compound, case, theory, remark, "E(layer 3, under a dimer row) − E(layer 9) [eV]"
clean Si(001)-(2×1) with a top layer of As, "neutral Ga atom on Si's site, 2.36 nm² surface cell", RPBE//r2SCAN+rVV10, r2SCAN+rVV10 missed its lab check; includes a rearrangement of the surface, 0.17